Computed values

GGA-PBE predicts that monoclinic ordered In0.5Al0.5N (No. 8) (+3.6% [010] uniaxial strain) has a harmonic average of the effective mass of holes over crystal directions of 0.402 m₀, an energy relative to the unstrained structure of 10.50 meV/atom and a uniaxial stress (tension positive) of 7.082 GPa.

PET-OMat-S (machine-learned potential) gives SnGeSe2 (Cm) (remark: without LO-TO splitting) a highest phonon wavenumber at q = 0 (without LO–TO splitting) of 173 cm^-1.